Al2Se3S2 in Cm, -1% [010] uniaxial strain by r²SCAN0 -> calculated band gap 3.56 eV
niobium tungsten chromium nitride Nb4WCr3N4 in Amm2, ε = +1% along [100], all other strain components zero by HSE12 -> density of states within about 0.4 eV of the Fermi energy 0.261 states/eV per atom
nickel palladium tin antimonide Ni6Pd2Sn3Sb in Pmm2, +0.5% [001] uniaxial strain by r2SCAN -> cell parameter a 4.328 Å, cell parameter along the b axis 5.062 Å, length of lattice vector c 8.814 Å, mass density 8.969 g/cc, mean NN distance 2.553 Å, d_min(Sb–first shell) 2.613 Å
γ-MnS in P63mc, at 4.5 GPa by PBEsol+SOC (remark: not the ground state) -> net magnetization 2.28 μ_B/atom